First-principles data

* elementary step *SiH$_{2}$Cl → *SiHCl + *H on the Ni/Si-terminated (010) facet of NiSi in the cell setting with b < a < c: r2SCAN+rVV10//rev-vdW-DF2 (remark: the same calculation in rev-vdW-DF2 missed its lab check; the barrier may be too low, as DFT didn't follow the whole path) activation barrier from the adsorbed reactant 0.26 eV
* hydroxylated α-cristobalite SiO$_{2}$(101) (single silanols, 4.9 OH/nm²), reaction O-AlMe(OiPr)* + NH2 → O-Al(OiPr)(CH2)* + NH3 (hydrogen abstraction by a radical; following O-H* + AlMe2(OiPr) → O-AlMe(OiPr)* + CH4; the grafted Al is bonded to one O and one OH of the surface), 1.63 nm² cell: HSE06-D3(BJ)//r2SCAN+rVV10 (remark: not checked against measurements; no other adsorption site was searched) adsorption energy before reaction (negative if bound) -0.08 eV
* amorphous indium zinc oxide with an atomic In:Zn ratio of 1:3, Zn atom (bonded to 5 O; to 4 O without the defect; 2.54 Å from the defect) at interstitial H (charge +1; as a hydroxyl; nearest metals Zn at 2.5 Å, Zn at 2.5 Å, Zn at 2.6 Å, Zn at 2.6 Å and Zn at 2.6 Å): LAK on r2SCAN geometries (remark: such values missed their lab check; a learned potential made the glass; includes a lasting rearrangement of the glass) quadrupole coupling C_Q of ⁶⁷Zn 11.9 MHz
* gas-phase reaction Ru(C2H5)Cp(CO)2 → Ru(C2H5)Cp(CO) + CO: a collision-limit estimate on r2SCAN-D4//PBE0-D3(BJ) with Lindemann falloff (remark: not checked against measurements; the bound may be far too high) log10 of an upper bound on the rate constant in s⁻¹ (300 °C, in 100 Pa of N2) 2.0
* gaseous GeMe(CF3), name: methyl(trifluoromethyl)germanium: B2GP-PLYP-D3(BJ)//ωB97X-D3(BJ) (remark: not checked against measurements) vertical ionization energy 9.39 eV, adiabatic ionization energy 8.85 eV, vertical electron affinity 1.23 eV, adiabatic electron affinity 1.37 eV, anion vertical detachment energy 1.47 eV
* YCo$_{2}$B$_{2}$ in I4/mmm, tetragonal, (001) top surface, current along [100], single crystal with fully diffuse surfaces: r2SCAN + a Boltzmann size-effect model (remark: not checked against measurements; its bulk resistivity comes from a calculation that missed its lab check) square-wire resistivity at 295 K (5 nm wide) 53.9 μΩ cm, square-wire resistivity at 295 K (10 nm wide) 33.6 μΩ cm, square-wire resistivity at 295 K (20 nm wide) 23.4 μΩ cm
* InGaZnO4 (R3m) with Sn on 11.1% of the Ga sites (1.4×10²¹ cm⁻³), crystal with Ga and Zn in separate layers, periodic array of neutral dopants, at the undoped r2SCAN lattice, no spin-orbit coupling: TASK on r2SCAN geometries (remark: the same calculation in HSE06 missed its lab check) rise of the absorption edge (undoped host with as many electrons in rigid bands) 1.265 eV, optical effective mass (undoped host with as many electrons in rigid bands) 0.476 m_e, unscreened plasma energy (undoped host with as many electrons in rigid bands) 1.99 eV
* gaseous InMe2(CH2Ph), name: (benzyl)dimethylindium: PBE0-D3(BJ)//ωB97X-D3(BJ) (remark: not checked against measurements) vertical ionization energy 7.54 eV, adiabatic ionization energy 6.87 eV, adiabatic electron affinity 0.61 eV, anion vertical detachment energy 1.25 eV
* diamond cubic Si in Fd-3m, C on Si's site next to Sn on Si's site, charge 0, C3v symmetry, local vibrational mode: the 2nd highest of 2: r²SCAN isotope shift of the harmonic wavenumber (¹³C in place of ¹²C at the defect's C) -16.1 cm-1
* isolated system of one neutral neon atom and one neutral yttrium atom, lowest electronic state found, relative to the separate atoms: scalar-relativistic Hartree-Fock (remark: not checked against measurements) interaction energy (1.8 Å apart) 3.076 eV, interaction energy (2 Å apart) 1.507 eV, interaction energy (2.2 Å apart) 0.848 eV, interaction energy (2.4 Å apart) 0.558 eV, interaction energy (2.6 Å apart) 0.396 eV, interaction energy (2.8 Å apart) 0.286 eV
* Al3Li in Pm-3m, 0.2 at.% excess Li: RPBE + transition-state theory with r2SCAN vibrations (remark: the same calculation in r2SCAN missed its lab check on diffusion in compounds; a lower path may exist) Arrhenius activation energy at 300 °C of the net-transport (not tracer) diffusivity of Al 1.51 eV, log10 of the net-transport (not tracer) diffusivity of Al in cm²/s at 100 °C -21.4, log10 of the net-transport (not tracer) diffusivity of Al in cm²/s at 300 °C -14.5, log10 of the net-transport (not tracer) diffusivity of Al in cm²/s at 400 °C -12.5
* Si substituting for Mo at the (211) twin boundary in C11b MoSi2, one antisite atom per 0.85 nm²: RPBE (remark: not checked against measurements) Rice-Wang change in the work of separation per antisite atom (negative if embrittling) (antisite atom at its most stable site on either fracture surface) -2.02 eV
* exchange reaction ReCl$_{5}$(g) + Si$_{2}$H$_{6}$(g) → ReHCl$_{4}$(g) + SiH$_{3}$SiH$_{2}$Cl(g): PBE0-D3(BJ)//ωB97X-D3(BJ) (remark: not checked against measurements; strong spin-orbit coupling is left out) reaction enthalpy at 298 K -22.6 kJ/mol
* AlSb in F-43m, interstitial Mo, in the growth that favours it most, with chemical potentials relative to the elements of -0.18 eV for Mo: r2SCAN+rVV10 with HSE06 band edges (remark: a lower state may be missing; not checked against measurements) formation energy with Fermi level at valence band top (charge +2) 2.13 eV, formation energy with Fermi level at valence band top (charge +1) 2.29 eV, formation energy with Fermi level at valence band top (charge 0) 2.87 eV, formation energy with Fermi level at valence band top (charge -1) 4.73 eV, formation energy with Fermi level at valence band top (charge -2) 7.01 eV, formation energy with Fermi level in mid gap 2.87 eV
* clean tungsten (110) surface, reaction Mo(MeCp)(CO)2(NO) → O* + C8H7MoNO2* (Mo(MeCp)(CO)2(NO) = dicarbonyl(methylcyclopentadienyl)(nitrosyl)molybdenum) at a full inhibitor layer of aniline (bound by aniline → C6H6N* + ½ H2; 2.0 per nm²), less one molecule per cell,, 1.48 nm² cell, gas at 10 Pa: transition-state theory on optB88-vdW//r2SCAN+rVV10 (remark: not checked against measurements; with estimated vibrations) log10 of the net rate per site in s⁻¹, ignoring competing reactions (150 °C) 4.2, log10 of the net rate per site in s⁻¹, ignoring competing reactions (250 °C) 4.2, log10 of the net rate per site in s⁻¹, ignoring competing reactions (350 °C) 4.1
* adsorption system of N$_{2}$H$_{4}$ on hydroxylated ZrO$_{2}$($\bar{1}$11) (monoclinic phase), 4.5 bridging OH nm^-2, coverage 0.75 per nm², intact: r2SCAN+rVV10 net Bader charge on the adsorbate 0.05 e, vacuum level shift on adsorption -0.42 eV
* amorphous indium zinc oxide with an atomic In:Zn ratio of 1:1, O atom (neighbours In at 2.07 Å (which has 5 O), In at 2.09 Å (5 O), Zn at 2.27 Å (5 O)), defect-free, quenched sample 3, 1 eV broadening, energy scale calibrated to ZnO's measured peak: LAK with a full core hole on r2SCAN geometries (remark: not checked against measurements; a learned potential made the glass) peak cross-section of the O K-edge absorption (1st of 4 peaks) 0.81 Mb, peak cross-section of the O K-edge absorption (2nd of 4 peaks) 0.72 Mb, peak cross-section of the O K-edge absorption (3rd of 4 peaks) 0.55 Mb, peak cross-section of the O K-edge absorption (4th of 4 peaks) 0.46 Mb
* monoclinic HfO$_{2}$ in P2$_{1}$/c, monoclinic, substitutional Sn impurity at the Hf site, net spin 1 μB at charge +1 and 0 μB at charge 0: DD-r2SCAN mass-weighted displacement ΔQ between the charge states (+1/0) 3.31 amu^½ Å, largest displacement of an atom between the charge states (+1/0) 0.17 Å
* gas-phase reaction Zn(NMe2)2 + H2S → Zn(NMe2)(SH) + HNMe2: PBE0-D3(BJ) magnitude of the transition state's imaginary frequency 82 cm-1, S-H distance in the transition state (breaking bond) 1.420 Å, Zn-N distance in the transition state (breaking bond) 1.860 Å, N-H distance in the transition state (forming bond) 1.750 Å, Zn-S distance in the transition state (forming bond) 2.927 Å
* amorphous In2O3, O atom (bonded to 4 In at 2.08 to 2.21 Å), defect-free, quenched sample 2: HSE06 on r2SCAN geometries (remark: such values missed their lab check; a learned potential made the glass) quadrupole coupling C_Q of ¹⁷O 3.16 MHz
* amorphous gallium zinc oxide (Ga:Zn = 2:1) with self-trapped holes forming a peroxide defect of charge +2, on atoms within a few Å of an O site at the top of the valence band, originally bonded to Ga at 1.82 Å, Zn at 1.90 Å, Zn at 1.94 Å, Fermi level at the conduction band minimum, against the perfect film: r²SCAN (remark: a learned potential made the glass; not checked against measurements, and a related check on crystals missed; one site in one model) formation energy (charge +2) 4.03 eV
* H-covered 4H-SiC(0001), neutral Ge atom on Si's site, 0.98 nm² cell: ωB97M-V//r2SCAN+rVV10 (remark: r2SCAN+rVV10 missed its lab check) segregation energy from the fifth atomic layer to the top atomic layer (negative if favourable) -0.22 eV, segregation energy from the fifth atomic layer to the third atomic layer (negative if favourable) 0.02 eV
* IrAl in Pm-3m, free-standing 3.03 nm thick (111) film, 35 atomic layers, both faces Al-terminated, 300 K, current along [10-1]: r²SCAN (remark: not checked against measurements) ballistic conductance per width (Fermi level shifted by -0.2 eV) 13.3 G₀/nm, ballistic conductance per width (Fermi level shifted by -0.1 eV) 12.1 G₀/nm, ballistic conductance per width (Fermi level shifted by +0.1 eV) 11.6 G₀/nm, ballistic conductance per width (Fermi level shifted by +0.2 eV) 11.4 G₀/nm
* ScAl$_{7}$N$_{8}$ in Cm, monoclinic, substitutional Sn impurity at the Al site, an ordered alloy, on the 2a site with 4 N neighbours at a mean 1.91 Å: r2SCAN with HSE06 band edges (remark: a charge may not be stable; this method missed its lab check) lowest stable charge -2 e
* BN in F-43m, Mg on B's site, with the pure elements as reservoirs: HSE06 (remark: not converged with the cell's size; not checked against measurements) formation energy with Fermi level at valence band top (charge +1) 7.23 eV
* Zn-on-Al substitutional defect near the amorphous Al$_{2}$O$_{3}$/amorphous InGaZn$_{4}$O$_{7}$ heterointerface, 5.2 Å into the amorphous Al2O3 from interface 1, at a site bonded to 4 O: HISS (remark: one site in one model; shallow levels aren't counted) stable charge with the Fermi level at the VBM of amorphous InGaZn4O7 1 e, stable charge with the Fermi level at the CBM of amorphous InGaZn4O7 -1 e
* the reaction Co(cyclo[C(CHCH3)CHCHCHCH])* → Co* + cyclo[C(CHCH3)CHCHCHCH]* on Si-terminated CoSi2(111): harmonic transition-state theory on rev-vdW-DF2 (remark: this method missed its lab check on barriers; the program warned about an electronic state) log10 of the forward rate constant in s⁻¹ (200 °C) -1.3, log10 of the forward rate constant in s⁻¹ (300 °C) 1.2, log10 of the forward rate constant in s⁻¹ (400 °C) 2.9, log10 of the backward rate constant in s⁻¹ (300 °C, per site at unit coverages) 8.4
* one He atom on free-standing pristine monolayer 1T-HfS2: rev-vdW-DF2 on r2SCAN+rVV10 geometries (remark: r2SCAN+rVV10 missed its lab check on the few such cases measured; bonds of the sheet break open; partly strain, at r2SCAN+rVV10's lattice constant) energy relative to the free gas (at the transition state for passing through) 3.31 eV, barrier to pass through the sheet from its physisorption well 3.33 eV
* gaseous Ni(vtms)(CO)2, name: dicarbonyl(vinyltrimethylsilane)nickel: ωB97M-V//ωB97X-D3(BJ) C 2p share of the extra electron's orbital in the relaxed anion 61 %, O 2p share of the extra electron's orbital in the relaxed anion 17 %, Ni 3d share of the extra electron's orbital in the relaxed anion 5 %, share of the extra electron's orbital in the relaxed anion that lies outside the free atoms' occupied shells 12 %, root-mean-square radius of the extra electron's orbital in the relaxed anion 2.3 Å
* gas-phase dissociative electron attachment e⁻ + SH(NEtMe) → SH⁻ + NEtMe: CCSD(T)//ωB97X-D3(BJ) (remark: not checked against measurements) thermochemical threshold energy at 0 K 0.26 eV
* amorphous InGaZnO4 of low density (5.53 g/cm³), O atom (bonded to 2 Ga and 1 Zn; 3.81 Å from the defect) at an O vacancy (charge +2; the missing O was bonded to 1 In and 3 Zn; nearest metals Zn at 2.1 Å, In at 2.2 Å, Zn at 2.7 Å, Zn at 2.8 Å and Ga at 3.3 Å): HSE06 on r2SCAN geometries (remark: such values missed their lab check; a learned potential made the glass) quadrupole coupling C_Q of ¹⁷O 5.47 MHz
* Co at the Cu/TiN coincidence phase boundary with (111) planes facing each other and Ti-terminated TiN, one solute atom per 0.66 nm², matched at 4:3 surface cells, rotated by 30°, TiN strained by -2.4% and -2.4%: RPBE (remark: not checked against measurements; an idealized interface, with no sites tried inside the TiN) segregation energy from a substitutional site in bulk Cu (negative if bound) (most stable site) -0.38 eV